With r2SCAN+rVV10, we obtain for the short-circuited ZrN(111)/wz-ZnO(0001)/ZrN(111) heterostructure with each electrode terminated by its N plane (8 cation layers thick, rock-salt ZrN strained to match the film, abrupt interfaces, single domain) (remark: not checked against measurements) an out-of-plane strain in the film's middle (relative to the bulk at the same in-plane lattice) of -0.5 % and a mean out-of-plane polar cation-anion offset in the bulk of 0.63 Å.

Calculations on vacancy-compensated Ca-doped zinc-blende AlN (6.25% of cation sites substituted, 2.08% of N sites vacant) (fully relaxed, single Al45Ca3N47 SQS) with r2SCAN (remark: not checked against measurements) yield an energy relative to the wurtzite phase of 58.8 meV per formula unit.

Calculations on Zn on Al's site in wurtzite AlN (P63mc) (charge 0, spin 1/2, about C3v symmetry, nucleus: Al with 4 N at 1.87 to 1.90 Å, 1.9 Å from the atom with the most spin, mean of 3 alike) with DD-PBE0 on HSE06 geometries yield a quadrupole coupling eQVzz/h of ²⁷Al of 4.86 MHz and a net spin on the atom (in its Voronoi cell) of -0.003 electrons.

With CCSD(T)//ωB97M-V, we obtain for the gas-phase reaction Bi(iPr)3 → BiH(iPr)2 + propene (remark: not checked against measurements) an activation enthalpy at 298 K (one step) of 215.9 kJ/mol.

With PBEsol on rescaled r2SCAN geometries, we obtain for a freestanding 0.47-nm-diameter nanowire oriented along the [2-1-10] direction of Al3Cu2 (No. 164) (5-atom Al3Cu2 repeat unit, axial transport at 300 K) (remark: not checked against measurements; run without spin, though it may be magnetic) a ballistic conductance (Fermi level shifted by -0.2 eV) of 3.80 G₀, a ballistic conductance (Fermi level shifted by -0.1 eV) of 3.23 G₀, a ballistic conductance (Fermi level shifted by +0.1 eV) of 3.92 G₀ and a ballistic conductance (Fermi level shifted by +0.2 eV) of 3.88 G₀.

With RPBE, we obtain for a perfect crystal of bcc W (tension normal to (112) at 0 K, lateral lattice fixed, no shear, smallest cell so no slip is possible, tensile stress positive) a normal stress (at 0% strain) of -0.2 GPa, a normal stress (at 3% strain) of 12.7 GPa, a normal stress (at 6% strain) of 22.7 GPa, a normal stress (at 9% strain) of 30.6 GPa, a normal stress (at 12% strain) of 35.9 GPa and a normal stress (at 15% strain) of 39.4 GPa.

Calculations on CH3 adsorbed on Si-terminated NiSi2(111) precovered with 5.2 CH3 per nm² (surface cell area 1.15 nm²) with rev-vdW-DF2 yield a shortest bond from adsorbate C to surface Si of 1.90 Å and a C-H bond length within the adsorbate of 1.10 Å.

With RPBE on r2SCAN geometries, we obtain for vacancy-mediated Rh diffusion in ruthenium metal (Ru) (No. 194) (substitutional on the Ru site, paired with V_Ru) (remark: the same calculation in r2SCAN missed its lab check on differences between solutes) an activation energy of diffusion with equilibrium vacancies of 4.69 eV and an activation energy of diffusion at a fixed vacancy concentration of 2.04 eV.

Calculations on one H2 molecule in amorphous SnO2 (at one cell's bottleneck, in a ring of 4 Sn and 4 O atoms, centred 1.57 Å from the nearest atom of the undisturbed glass, closest contact H to O 1.82 Å, at the transition state) with r2SCAN+rVV10 (remark: a learned potential made the glass; bonds of the glass change; for the intact gas, which may also react with the glass) yield a Bader charge of the molecule of 0.00 e, a bond length in the molecule of 0.742 Å, a largest displacement of an atom of the glass of 1.03 Å, a strain energy of the glass of 0.58 eV and a strain energy that stays once the gas is removed of 0.04 eV.

Calculations on the reaction Hf-O + NH3 → Hf-NH2 + H-O of one molecule with one Hf-O bond in Hf2Si2O5N2 with an amorphous structure (for one typical 2.33 Å bond joining the target Hf (neighbors: 5 O, 2 N) to the leaving O (neighbors: 1 Si, 2 Hf, angles to this bond 87° and 108°)) with r2SCAN+rVV10 (remark: a learned potential made the glass; other bonds change too; the attacked bond doesn't fully break) yield a zero-point correction to the transition-state energy (relative to the free gas and the empty glass) of 0.04 eV and a zero-point correction to the reaction energy (from the free gas and the empty glass) of 0.14 eV.

With PBEsol ΔSCF on r2SCAN+rVV10 geometries, we obtain for a surface Co atom (bonded to H and 9 Co, and to N of the adsorbate; 0.2 Å above the adsorbate-free surface's top heavy atom) beside the adsorbed product of the step NMe2* → MeN=CH2* + H* (earlier: NMe2 is adsorbed alone) on clean (0001) surface of cobalt (θ = 1.19 nm⁻²) (remark: its lab check passed, but had no case like this; its calibration, in a metal, may not carry over; the product may have lower forms; about the mean of a spin-split line) a core-level Co 2p3/2 binding energy (from the Fermi level, calibrated to one measured line) of 778.27 eV.

With LDA, we obtain for perovskite-type PbTiO3 in which zirconium replaces 6 of the titanium atoms in 8 formula units (single quasirandom supercell relaxed to zero stress, Cc, pseudocubic axes ordered a ≤ b ≤ c) (remark: not checked against measurements; the cell is polar, so this may be a frozen ferroelectric's response; includes local shifts around the defects) an ionic polarization from formal charges of 41.2 μC/cm².

Calculations on N_O near the a-Al2O3/a-InGa3Zn2O8 interface (d_int = 0.2 Å (in a-InGa3Zn2O8, from interface #1)) with HSE06 (remark: one site in one model; shallow levels aren't counted; a nearby site is lower; a lower state of another sort isn't counted; includes a wider rearrangement of the stack; a more oxidized form may be more stable) yield a stable charge with the Fermi level at the VBM of amorphous InGa3Zn2O8 of 5 e and a stable charge with the Fermi level at the CBM of amorphous InGa3Zn2O8 of -1 e.

With r2SCAN on r2SCAN+rVV10 geometries, we obtain for a surface O atom (bonded to 4 La; 3.4 Å below the adsorbate-free surface's top heavy atom) beside reacted SiCl4 (split into Cl3Si (on O) and Cl (on La)) on hydroxylated hexagonal La2O3(0001) (10.0 OH/nm²) (θ = 0.83 nm⁻²) (remark: one of several forms of this termination; the surface is metastable, as it has a lower form; other products may be lower) a Bader charge of O (ground state) of -1.41 e.

With PBE0-D3(BJ)//ωB97X-D3(BJ), we obtain for the gas-phase ligand-exchange reaction SnH3(CH3) + SiH4 → SnH4 + SiH3CH3 (remark: not checked against measurements) an activation enthalpy at 298 K (from separated reactants, singlet path) of 254.7 kJ/mol.

With r2SCAN, we obtain for an O atom (bonded to 1 In and 2 Ga; 2.52 Å from the defect) at an O vacancy holding two H (charge +2; as one H on metal and a hydroxyl; the missing O was bonded to 1 In and 2 Ga; nearest metals Ga at 2.0 Å, Ga at 2.1 Å, In at 2.4 Å, In at 3.0 Å and Ga at 3.7 Å) in amorphous indium gallium oxide with an atomic In:Ga ratio of 2:1 (remark: not checked against measurements; a learned potential made the glass; without the cell's charged background, about 0.2 eV higher per unit of positive charge; with the core hole its sign may differ) an initial-state O 1s binding-energy shift (relative to its element's mean in the defect-free film) of 0.93 eV and an initial-state O 1s binding-energy shift (relative to the same atom without the defect) of 0.38 eV.

With r2SCAN molecular dynamics, we obtain for one impact of a neutral 50 eV Ar atom on rearranged form of amorphous Si3N4 with F and NH (incident at 75° from the normal, on a line that passes 0.80 Å from H 0.7 Å above the top and 1.53 Å from N at the top, slab at 0 K, depths below the host's highest atom, negative above it) (remark: one trajectory, not a mean; a learned potential made the glass) a kinetic energy of the slab (at 118.4 fs) of 11.26 eV and a kinetic energy of the slab (at 279.3 fs) of 6.81 eV.

Calculations on substitutional Ta on the Al site in luzonite AlGa3As4 (ordered compound, μi set to the pure elements) with HSE06 (remark: a hybrid suits this metal reservoir poorly; not checked against measurements) yield a formation energy with Fermi level in mid gap of 2.67 eV, a most stable charge with Fermi level in mid gap of 0.00 e, a formation energy with Fermi level at valence band top (charge +2) of 1.75 eV, a formation energy with Fermi level at valence band top (charge +1) of 1.99 eV and a formation energy with Fermi level at valence band top (charge 0) of 2.67 eV.

Calculations on Al on Ga's site next to Mn on Ga's site in wurtzite GaN (P63mc) (charge +1, spin 3/2, about C1 symmetry, nucleus: Al with 4 N at 1.88 to 1.90 Å, part of the defect, 3.21 Å from the atom with the most spin) with HSE06 yield a net spin on the atom (in its Voronoi cell) of 0.013 electrons, a net s spin on the atom (in its PAW sphere) of 0.002 electrons, a net p spin on the atom (in its PAW sphere) of 0.004 electrons and a net d spin on the atom (in its PAW sphere) of 0.002 electrons.

Calculations on an intermediate of the gas-phase protolysis PtH(CH3)(cod) + H2 → PtH2(cod) + CH4 (singlet, whose only reacting bonds are the old Pt-C and the new Pt-H; cod: 1,5-cyclooctadiene) with ωB97M-V//ωB97X-D3(BJ) (remark: not checked against measurements) yield an enthalpy at 298 K relative to the separated reactants of 31.2 kJ/mol.

With ωB97M-V/C-PCM//B3LYP-D4, we obtain for the aqueous cleavage of the Si-C bond of Si(OH)F2-CH2SiH3 (a cluster model of SiC or SiCO) by NH2O⁻ (3 further explicit waters, etchant at 1 mol/L, associative path) (remark: this method missed its lab check; the change with temperature is unreliable) a log10 of the Eyring rate per bond in s⁻¹ (80 °C, 1 mol/L of etchant) of -5.4.

With r2SCAN, we obtain for an O atom (bonded to 3 Ga; to 1 In and 2 Ga without the defect; 2.64 Å from the defect) at an O vacancy holding two H (charge 0; as two H on metals; the missing O was bonded to 2 In and 1 Ga; nearest metals Ga at 1.8 Å, In at 2.1 Å, In at 2.5 Å, Ga at 3.0 Å and Zn at 3.0 Å) in amorphous InGaZnO_x (In/Ga/Zn molar ratio 2/3/1) (remark: such values missed their lab check; a learned potential made the glass; the sign means little, as η is near 1) a quadrupole coupling C_Q of ¹⁷O of 4.47 MHz and a field-gradient asymmetry η of 0.91.

Calculations on 2H-MoS2 (P63/mmc) with W on 4.17% of the Mo sites (7.7×10²⁰ cm⁻³) (bulk layered crystal, periodic array of neutral dopants, at the undoped r2SCAN+rVV10 lattice, no spin-orbit coupling) with HSE06 on r2SCAN+rVV10 geometries (remark: not checked against measurements) yield an energy of the conduction valley at K relative to the band edge (undoped host) of 0.001 eV and a change on doping in the energy of the conduction valley at K relative to the band edge of 0.009 eV.

Calculations on the band of the Mo-N stretch of N bonded to C and Mo (mixed with the C-N stretch of N bonded to C and Mo; rock of CH3 bonded to C; one mode per cell) at the reacting site after the step O-H* + Mo(NtBu)2(NMe2)2 → O-Mo(NtBu)2(NMe2)* + HNMe2 on (101) surface of α-cristobalite SiO2 with 4.9 Q³ silanols/nm² (cell area 1.6 nm²) with PBEsol (remark: such values missed their lab check in r2SCAN+rVV10; the product may have lower forms) yield a harmonic wavenumber of 1095 cm-1.

With r2SCAN+rVV10, we obtain for the band of the Si-Cl stretch of Cl bonded to Si (one mode per cell) at the reacting site after the step SiMe3Cl → SiMe3* + Cl* on bare Si(100), with buckled dimers (p(2×2)) (1.2 nm² cell) (remark: the product may have lower forms) a mean length of the stretching bonds of 2.089 Å and a Cartesian force constant between the bond's two atoms (along the bond) of 12.7 eV/Å².

Calculations on the vacancy–Ca complex (V_O–Ca_Ga) in monoclinic gallium(III) oxide (with the O site 3-coordinated by Ga (⟨d⟩ = 1.91 Å) and the Ga site 6-coordinated by O (⟨d⟩ = 2.00 Å), net spin moment 0 μ_B at q = +1, 1 μ_B at q = 0) with HSE06 + one-dimensional multiphonon theory (remark: one charge is never the lowest (negative U); one vibration describes it poorly; from an extrapolated curve; other routes probably dominate; such values missed their lab check badly, and real capture can be far faster) yield a direct multiphonon capture cross-section at 300 K (electron capture at charge +1) of 4.4e-19 cm², a direct multiphonon capture cross-section at 450 K (electron capture at charge +1) of 4.5e-17 cm², a direct multiphonon capture coefficient at 300 K (electron capture at charge +1) of 1e-11 cm³/s and an activation energy of the capture cross-section near 300 K (electron capture at charge +1) of 0.36 eV.

Calculations on an O atom (of a hydroxyl; neighbours Zn at 1.97 Å (which has 5 O), Zn at 2.16 Å (4 O), In at 2.22 Å (6 O); H at 0.984 Å; 0.98 Å from the defect) at interstitial H (charge +1; as a hydroxyl; nearest metals Zn at 2.4 Å, In at 2.5 Å, Zn at 2.5 Å, Ga at 2.6 Å and Zn at 2.7 Å) in amorphous InGaZnO_x (In/Ga/Zn molar ratio 3/2/1) with LAK ΔSCF on r2SCAN geometries (remark: a learned potential made the glass; without the cell's charged background, about 0.2 eV higher per unit of positive charge) yield a core-level O 1s binding-energy shift (relative to its element's mean in the defect-free film) of 1.82 eV.

With r2SCAN+rVV10, we obtain for Be/Hf co-doped rocksalt GaN with 16.7% Be and 16.7% Hf on the cation sites (fully relaxed, single Ga32Be8Hf8N48 SQS) an effective coordination number of Ga of 5.5, a mean bond length of Ga of 2.098 Å, an effective coordination number of Hf of 5.7, a mean bond length of Hf of 2.167 Å, an effective coordination number of Be of 3.0 and a mean bond length of Be of 1.706 Å.

Calculations on a C atom (in C6H18N3Sn; bonded to 3 H and N; one of 6 alike) of reacted Sn(NMe2)4 (split into C6H18N3Sn (on Al) and C2H6N (on Al)) on bare Al(111) (coverage 0.91 per nm²) with r2SCAN ΔSCF on r2SCAN+rVV10 geometries (remark: its lab check passed, but had no case like this; other products may be lower) yield a core-level C 1s binding energy (from the Fermi level, calibrated to one measured line) of 285.43 eV.

Calculations on the etch step (*Si)SiCl3 + *Ge-Cl → *Si-*Ge + SiCl4(g), where the two that stay were already bonded before the step (SiCl4 leaving, with a neighbour's Cl; once the site has reacted with 2 HCl) on Si0.5Ge0.5(100)-(2×1):Cl (one Cl per dimer atom) (initial-state bond distances at the Si site: 2.04, 2.04 and 2.04 Å to Cl, 2.38 Å to another Si, with the 2.38 Å bond breaking, surface cell of 1.22 nm²) with transition-state theory on HSE06-D3(BJ)//r2SCAN+rVV10 with a ωB97M-V cluster correction (remark: r2SCAN+rVV10 missed its lab check on barriers; includes the strain of a crowded layer; one random arrangement of the alloy) yield a log10 of the rate constant of crossing the barrier in s⁻¹ (25 °C) of -11.8, a log10 of the rate constant of crossing the barrier in s⁻¹ (250 °C) of -1.0 and a log10 of the rate constant of crossing the barrier in s⁻¹ (600 °C) of 4.7.

With HSE06, we obtain for C on O's site next to Zn on Al's site in alpha-Al2O3 (R-3c) (charge +2, spin 1/2, about C1 symmetry, nucleus: O with 1 C at 1.42 Å and 3 Al at 1.90 to 2.16 Å, 1.42 Å from the atom with the most spin) a net p spin on the atom (in its PAW sphere) of 0.050 electrons.

Calculations on an O vacancy with one H 3.4 Å away (charge 0; as H on metal; the missing O was bonded to 1 Ga and 3 Zn; the metals nearest to the vacant site are Ga at 1.6 Å, Zn at 1.9 Å, Zn at 2.4 Å, Zn at 2.5 Å and Zn at 3.3 Å) in amorphous gallium zinc oxide with an atomic Ga:Zn ratio of 1:5 with LAK on r2SCAN geometries (remark: not checked against measurements; a learned potential made the glass; the structure isn't a minimum in HSE06; this form is never the stable one in HSE06) yield a standard deviation of the whole ESR pattern from In, Ga and H hyperfine splittings of 51.4 mT, a standard deviation of the whole ESR pattern from In, Ga and H hyperfine splittings (without the nucleus that adds most) of 0.2 mT and a participation ratio of the spin (as a share of a cell of about 150 atoms) of 0.053.